Computed values

GW (G₀W₀@r2SCAN) predicts that Si$_{2}$H$_{12}$B$_{2}$N$_{2}$ (P2$_{1}$/c, No. 14) has a calculated direct band gap of 6.812 eV.